Simulation summary

Zn3CdTe2Se2 (Amm2, #38) by PBEsol -> transverse speed of sound in a polycrystal 1.970 km/s, elastic Debye temperature 220.3 K
CdNiSnSe4 (I-4) by PBEsol+SOC (remark: not the ground state) -> density of states within about 0.2 eV of the Fermi level 0.647 states/eV per atom, largest spin moment on one atom 1.076 μB, largest orbital moment on one atom, in size 0.131 μB
La2HfO5 (Cmcm) by PBEsol -> volume 17.2 Å³/atom
PdNiRh4La2B2 (I4/mmm, #139), uniaxial strain ∥ [001]: +3% by r2SCAN (remark: without LO-TO splitting) -> highest zone-center phonon 600 cm-1
1T-PdSe2 (P-3m1, #164), under 1 GPa pressure by r2SCAN+rVV10 -> density of states within about 0.2 eV of the Fermi level 0.381 states/eV per atom, mean Fermi velocity 5.552 10⁵ m/s
GaIn3P3As (Amm2, #38) by PBEsol -> formation energy -0.23 eV/atom
Cu2PtZr (P4/mmm, #123) by HSE06 -> calculated band gap 0.00 eV
Cu3HfSeS3 (R3m, #160) by r2SCAN+SOC -> volume 21.6 Å³/atom
Rh2Ir2YCa (Imm2, #44) by r2SCAN -> density of states within about 0.4 eV of the Fermi level 0.729 states/eV per atom, highest zone-centre vibration of the computed cell 244.8 cm⁻¹, energy of mixing from CaYIr4 and CaYRh4 in the F-43m structure -9.837 meV/atom
Sr3BaSbBr5 (Imm2, #44) by r2SCAN -> calculated smallest direct gap 1.754 eV
LaK2RbCl6 (R3, #146), uniaxial strain ∥ [0001]: +4.5% by PET-MAD-S 1.6 (machine-learned potential) -> volume 36.6 Å³/atom
VPbO2 (R-3m), -2% uniaxial strain along [11-20] by PBEsol+DMFT -> largest lasting moment of a d shell in the paramagnet 1.949 μB, largest instantaneous moment of a d shell 2.166 μB
TiBaAs2O8 (C2/m, #12) by GW (G₀W₀@HSE06) -> calculated band gap 5.65 eV
Ga3B2P3Sb2 (R3m, #160), (0001) biaxial strain, ε∥ = +1%, ε⊥ = 0 by PET-OMAD-S (machine-learned potential) (remark: without LO-TO splitting) -> highest zone-center phonon 679 cm-1
AlTaTi6C4 (P-6m2, #187) by PET-MAD-S 1.6 (machine-learned potential) -> bulk modulus 166 GPa
BaCu4As2 (Cmmm), -1.2% biaxial strain in the (100) plane by r2SCAN (remark: doubtful) -> energy relative to the unstrained cell 2.218 meV/atom